r2SCAN+rVV10 run on Ni2Cu2Al3 (space group I4mm), -2.4% biaxial strain in the (001) plane finished: DOS within ~0.2 eV of EF = 0.305 states/eV per atom, strain-induced change in total energy = 5.454 meV per atom, average in-plane stress (σxx + σyy)/2 (tensile > 0) = -3.225 GPa
vdW-DF run on AlCa2O4 (space group I4/mmm, #139) finished: DOS within ~0.2 eV of EF = 0.921 states/eV per atom
TPSS run on FeW2B2 (space group P4/mbm, #127), under uniaxial strain of +1% in the [001] direction finished: DOS within ~0.2 eV of EF = 0.452 states/eV per atom, spin polarisation near the Fermi level = -35.31 %, largest single-site spin moment (m_max) = 1.608 μB, strain-induced change in total energy = 1.165 meV per atom, uniaxial stress σ (positive in tension) = 3.464 GPa
r2SCAN run on Ni3PtCo4 (space group C2/m, #12), under biaxial strain of -1.5% in the (100) plane finished: DOS within ~0.2 eV of EF = 1.025 states/eV per atom, spin polarisation near the Fermi level = -70.50 %, largest single-site spin moment (m_max) = 1.943 μB